DFT results

| crystal | case | functional | remark | computed mean energy of the lowest Se p level in the gap (above the valence band edge) [eV] | computed bottom of the lowest Se p level in the gap (above the valence band edge) [eV] | computed top of the lowest Se p level in the gap (above the valence band edge) [eV] | filling of the lowest Se p level in the gap [%] | share on Se of the lowest Se p level in the gap [%] |
|---|---|---|---|---|---|---|---|---|
| SnO2 (P42/mnm) doped on the O site at an atomic ratio Se/(Se+O) of 3.12% (1.7×10²¹ cm⁻³) | periodic array of neutral dopants, undoped r2SCAN lattice, site symmetry m, no SOC | HSE06 on r2SCAN geometries | not checked against measurements; another form is close in energy, and other methods may prefer it | 0.60 | 0.52 | 0.66 | 100 | 28 |